First-principles data

compound & symmetry & functional & hole mass (harmonic mean over directions) [m_e] & energy of mixing from MgZnO2 and CdZnO2 in the Cmmm structure [meV/atom] \\
\hline
ordered Mg0.25Cd0.25Zn0.5O & Amm2 & PBE+D3(BJ) & 0.526 & 16.62 \\